compound  space group  system  lab value  theory  remark  calculated VBM–CBM gap [eV]
Ba₂Pt₃Zn₆  #189  -  -  HSE06  -  0.00
PtCu  I41/amd  (001) surface, 20.9 Å film  -  WC  -  0.00
SrGaAlSe₄  #125  (100) face, 3.8 Å film  -  HISS  -  3.72
Ca4Zn2N2BiSb  I4/mmm  -  -  HSE06  -  0.00
CsNa₂F₃  #71  (010) face, 11.4 Å film  -  r²SCAN  -  5.81
LaC₈  #191  -  -  MS2  -  0.00
LaIrZn  #74  -  -  LDA  -  0.00
Y₄InSe₃  #139  (100) face, 14.5 Å film  -  HSE06  -  0.00
Cu₂Ge₃O₈  #12  -  -  HISS  not the ground state  4.75
Pd₂AsTe  #187  -  -  r²SCAN  -  0.00
KYO₂  #194  (11-20) face, 8.6 Å film  -  N12-SX  -  2.63
NbSn2Se2S4  C2/m  -  -  HISS  -  0.00
CsRbTe  #129  -  -  DSH  -  3.67
LiYbPb  -  slab model of the (11-20) surface, about 10 Å thick, with Na for the outermost Li  -  HISS  -  0.00
SrPbHf2O6  Cm  -  -  r²SCAN  -  3.11
Y₆Sb₅Se  #12  (010) face, 12.8 Å film  -  r²SCAN  -  0.00
Au₄Ag₅In  #12  (100) face, 7.2 Å film  -  HSE12  -  0.00
CaScTaIr2  I-4m2  -  -  MS-B86bl  -  0.00
MnFe₄Ni  #38  (010) face, 8.5 Å film  -  HSE06  -  0.00
RhAs  Pnma  (100) surface, 11.2 Å film  bulk RhAs (B31, Pnma): band gap = 0 eV (a metal, no gap)  r²SCAN  -  0.00
La₃Ir₃Ga₂  #63  -  -  HSE06  -  0.00
Mg₂Cd₃S₄Te  #160  (11-20) face, 6.3 Å film  -  r²SCAN+rVV10  -  2.25
In₂Au₂Sn  #164  -  -  HSE06  -  0.00
Ca2Zn2SiGe  P-6m2  (11-20) surface, 6.3 Å film  -  r²SCAN+D3(BJ)  -  0.00